surface-hydroxylated (0001) α-Al2O3 (areal density of bridging OH = 15.3 nm⁻²), S atom (bonded to O of the surface; accepting 2 H bonds from O) of adsorbed atomic S, 0.73 nm⁻² coverage by r²SCAN ΔSCF on r²SCAN+rVV10 geometries (remark: its lab check passed, but had no case like this; less sure, as electrons probably drifted into a level that the hole pulls down) → binding energy Eb of the sulfur 2p3/2 level with respect to the vacuum level of the surface without adsorbates (calibrated to one measured line) 166.22 eV
amorphous indium gallium zinc oxide with an atomic ratio of In:Ga:Zn = 2:3:1, O atom (neighbours Ga at 1.83 Å (which has 3 O), Ga at 1.88 Å (5 O), In at 2.13 Å (5 O); 3.09 Å from the defect) at an O vacancy (charge +1; the missing O was bonded to 2 Ga and 1 Zn; nearest metals Ga at 1.8 Å, Zn at 2.0 Å, In at 2.5 Å, Ga at 3.0 Å and Zn at 3.2 Å) by HSE06 on r²SCAN geometries (remark: not checked against measurements; a learned potential made the glass; it may ionize in a larger cell; this form is never the stable one in HSE06) → isotropic component of the ¹⁷O hyperfine tensor -62.4 MHz, smallest-magnitude principal component of the oxygen-17 hyperfine interaction -55.6 MHz, principal ¹⁷O HFCC (middle in magnitude) -56.1 MHz, principal ¹⁷O hyperfine coupling constant of largest magnitude -75.4 MHz
B at the Σ3 (112)[1-10] symmetric tilt grain boundary in bcc Mo, one solute atom per 0.73 nm² by DFT (r2SCAN) (remark: only its sign was checked against measurements) → Rice-Wang change in cleavage work per impurity atom (negative when embrittling), impurity at its minimum-energy site on either cleaved surface -0.96 eV, Δ(2γ_int), solute at its most stable site on either fracture surface -0.21 J m⁻²
beta-trisilicon tetranitride, pair made of C replacing N and a H interstitial, energetically preferred configuration in each charge state by DD-r²SCAN (remark: the pair may not be bound; not checked against measurements) → defect relaxation volume in charge state +2 at EF = E_VBM 4.1 Å^3, ΔV_rel (q = +2, EF = EC) 8.6 Å^3, formation energy shift per percent of tensile biaxial (001) strain, q = +2, at EF = EV -334 meV/%, strain derivative of the defect formation energy under uniaxial tension along [100], charge state +2, Fermi level at the VBM -96 meV/%
TiCl4 adsorbate on a fluorinated m-HfO2(-111) slab, 18.3 F atoms/nm², molecular adsorption, coverage 0.76 nm⁻² by RPA+rSE@PBEsol//r²SCAN+rVV10 (remark: not checked against measurements; partly dissociated, with a bond stretched by over 18%; the surface is metastable, as it has a lower form; a bond of the surface opens) → adsorption energy E_ads (negative = exothermic) -1.23 eV
amorphous SiO2 with 4.1 OH per nm², reaction [C2H3O2]* + Mo(PhEt)2 → [C2H3O2]Mo(PhEt)* + PhEt (Mo(PhEt)2 = bis(ethylbenzene)molybdenum) at a full inhibitor layer of acetic acid (bound by AcOH + OH* → C2H3O2* + H2O; 3.4 per nm²), less one molecule per cell,, 1.45 nm² cell, gas at 10 Pa by transition-state theory on rev-vdW-DF2//r²SCAN+rVV10 (remark: not checked against measurements; from a constrained structure, not a true saddle; one patch of a glass that a learned potential made; the constraint may raise the top; the products lie above the transition state; the slab has a lower form; with estimated vibrations) → lg of the reactive collision probability at the surface at 250 °C -17.7
N on O's site in amorphous In-Ga-Zn oxide (In:Ga:Zn = 2:1:1), at an O site originally bonded to Ga at 1.87 Å, In at 2.10 Å, In at 2.25 Å by hybrid DFT (HSE06) (remark: a learned potential made the glass; not checked against measurements, and a related check on crystals missed; a single hole may be bound too weakly; one site in one model) → correlation energy U -0.22 eV
initially unpassivated, dimerized diamond (100) in the symmetric (2×1) structure, after adsorbing 4.0 fluorine atoms per nm², reaction HF(g) → F(surface) + 1/2 H2(g), surface unit cell of 1.01 nm² by rev-vdW-DF2//r²SCAN+rVV10 (remark: r2SCAN+rVV10 missed its lab check on metals; r2SCAN+rVV10's magnetism here may be an artefact) → average reaction energy from zero to this coverage -1.06 eV
N(CH3)2 loss from surface-bound Al(N(CH3)2), with both fragments remaining adsorbed, on Al/Ni-terminated NiAl(110) by harmonic transition-state theory on optB88-vdW//rev-vdW-DF2 (remark: the same calculation in rev-vdW-DF2 missed its lab check on barriers; the saddle has no imaginary mode on a rigid slab) → log10 of the forward rate constant in s⁻¹ at 200 °C -0.3, log10 of the forward rate constant in s⁻¹ at 300 °C 1.9, log10 of the forward rate constant in s⁻¹ at 400 °C 3.4, log10 kb (s⁻¹ per site, unit coverages) at 300 °C 11.2
SiOH* → OH* + Si* on Ru(10-15) by harmonic transition-state theory on optB88-vdW//rev-vdW-DF2 (remark: the same calculation in rev-vdW-DF2 missed its lab check on barriers) → log10 of the forward rate constant in s⁻¹ at 200 °C 2.5, log10 of the forward rate constant in s⁻¹ at 300 °C 4.3, log10 of the forward rate constant in s⁻¹ at 400 °C 5.5, log10 kb (s⁻¹ per site, unit coverages) at 300 °C 4.6
gaseous Nb(NtBu)(NMe2)3 by PBE0-D3(BJ) → dipole moment of the molecule, μ 0.88 D, E(HOMO) -5.56 eV, theoretical HOMO-LUMO energy gap 5.28 eV, ZPE 974.9 kJ/mol, standard absolute molar entropy, 298 K 638 J/(mol K), harmonic wavenumber of the strongest infrared band 2968 cm⁻¹
Si(OEt)4 adsorbed on Si(100)-(2×1), with one OH and one H on each dimer, and every OH on the same side of the row, molecular adsorption, coverage 0.85 nm⁻² by rev-vdW-DF2//r²SCAN+rVV10 (remark: not checked against measurements) → adsorption energy E_ads (negative = exothermic) -0.92 eV